| Compound | Case | Theory | Remark | Result |
|---|---|---|---|---|
| pristine monoclinic HfO₂(001) | C atom (bonded to 2 H, C and Ga; one of 2 alike) of intact adsorbed GaEt3, coverage 0.95 per nm² | HSE06 ΔSCF on r2SCAN+rVV10 geometries | not checked against measurements; the surface is metastable, as it has a lower form | core-level C 1s binding-energy shift (relative to C bonded to 2 H, C and Ga in gaseous GaEt3) -0.61 eV |
| Al₂O₃ (amorphous, 7.2 surface F per nm²) | C atom (bonded to O and 2 C; one of 2 alike) of intact adsorbed hexafluoroacetylacetone (enol), coverage 0.90 per nm² | PBEsol ΔSCF on r2SCAN+rVV10 geometries | not checked against measurements; one small patch, and a learned potential made the glass; the surface is metastable, as it has a lower form; less sure, as electrons probably drifted into a level that the hole pulls down | core-level C 1s binding-energy shift (relative to C bonded to O and 2 C in gaseous Hhfac, a mean over 2 such atoms) -0.06 eV |